Computed values

r2SCAN meta-GGA run on amorphous multicomponent oxide with In, Ga and Zn cations in a mole ratio of 3:2:1, O atom (bonded to 3 In and 1 Ga; 3.30 Å from the defect) at interstitial H (charge -1; as a hydroxyl; nearest metals Ga at 2.4 Å, In at 2.7 Å, Ga at 2.8 Å, Ga at 3.0 Å and Ga at 3.0 Å) (remark: not checked against measurements; a learned potential made the glass; metals trap two of the electrons, and in HSE06 such forms are almost never as stable as charge +1; without the cell's charged background, about 0.2 eV higher per unit of positive charge; with the core hole its sign may differ) finished: O 1s binding energy shift without final-state effects, relative to the O average in the defect-free film = -0.37 eV, initial-state O 1s core-level binding energy shift relative to the same atom in the defect-free structure = 0.26 eV